{"compound": "a-Al0.7Er0.3O1.5/GaAs heterojunction", "method": "dielectric-dependent PBE0", "remark": "a learned potential made the glass; this method failed its lab check; 4f levels left out", "calculated Eg (insulator) [eV]": 6.624}
{"compound": "NbRu (101) [P4/mmm]/NbRuSb (110) [F-43m]", "method": "r2SCAN+rVV10 with HSE06 band edges", "remark": "this method failed a lab check: a barrier's change between two metals on one substrate", "electron barrier height [eV]": 0.08, "hole barrier height [eV]": 0.91}
{"compound": "InSb (100) [F-43m]/HfO2 (11-1) [P2_1/c]", "method": "r2SCAN+rVV10", "work of separation W_sep [J/m2]": 0.54, "shortest interatomic distance across the interface [angstrom]": 2.26, "interface dipole [eV]": 0.49}
{"compound": "P4/mbm Hf3Ge2(100) on Cmce Ta3I7(001)", "method": "r2SCAN+rVV10 with HSE06 band edges", "remark": "this method failed a lab check: a barrier's change between two metals on one substrate", "electron barrier height [eV]": 0.47, "hole barrier height [eV]": 0.77}
{"compound": "ScAl3 (100) [Pm-3m]/Ba2ZnN2 (001) [I4/mmm]", "method": "r2SCAN+rVV10", "remark": "this method failed a lab check: work of separation", "work of separation W_sep [J/m2]": 1.81}
{"compound": "a-Ga0.9La0.1O1.5/4H-SiC heterojunction", "method": "r2SCAN meta-GGA", "remark": "a learned potential made the glass", "density of the dielectric [g/cm^3]": 5.070, "insulator's high-frequency relative permittivity ε∞": 3.441}
{"compound": "MoO3 (100) [Pnma]/Mg3NF3 (100) [Pm-3m]", "method": "r2SCAN+rVV10", "work of separation W_sep [J/m2]": 0.59, "shortest interatomic distance across the interface [angstrom]": 2.14, "interface dipole [eV]": 1.90}
{"compound": "BaSrTi2O6 (100) [I4mm] [perovskite (110)]/BiScO3 (010) [Cc]", "method": "r2SCAN+rVV10", "work of separation W_sep [J/m2]": 2.02, "shortest interatomic distance across the interface [angstrom]": 1.90}
{"compound": "Pnma SrCO3(001) on F-43m SiC(111)B", "method": "r2SCAN+rVV10 with HSE06 band edges", "valence band offset ΔEv (positive if lower in SiC) [eV]": -3.45, "conduction band offset ΔEc (positive if lower in SiC) [eV]": 0.73}
{"compound": "Ti5Si4 (001) [P4_12_12]/K2PdCl4 (001) [P4/mmm]", "method": "r2SCAN+rVV10", "shortest interatomic distance across the interface [angstrom]": 2.34, "interface dipole [eV]": 1.36}
{"compound": "I4/mmm Y2BiO2(103) on R-3m Ba3Nb2O8(01-12)", "method": "r2SCAN+rVV10", "shortest interatomic distance across the interface [angstrom]": 2.19, "interface dipole [eV]": 1.05}
{"compound": "Co2FeSi (110) [Fm-3m]/Ga2Se3 (010) [Cc]", "method": "r2SCAN+rVV10", "shortest interatomic distance across the interface [angstrom]": 2.42, "interface dipole [eV]": 0.75}